First-principles data

AbA-BcB-AbA-stacked 3-layer MoSe2 (stacking written from the bottom layer up, anion sites capitalized, field-effect doping with two symmetric gates, 300 K electronic temperature, no relaxation upon doping) was studied in LDA (remark: not checked against measurements), where its layer-resolved carrier fraction (layer 1 from the bottom, n_e = 1×10¹³ cm⁻²) equals 0.30, its layer-resolved carrier fraction (layer 2 from the bottom, n_e = 1×10¹³ cm⁻²) equals 0.39, its layer-resolved carrier fraction (layer 3 from the bottom, n_e = 1×10¹³ cm⁻²) equals 0.30, its layer-resolved carrier fraction (layer 1 from the bottom, n_e = 3×10¹³ cm⁻²) equals 0.32, its layer-resolved carrier fraction (layer 2 from the bottom, n_e = 3×10¹³ cm⁻²) equals 0.37 and its layer-resolved carrier fraction (layer 3 from the bottom, n_e = 3×10¹³ cm⁻²) equals 0.32.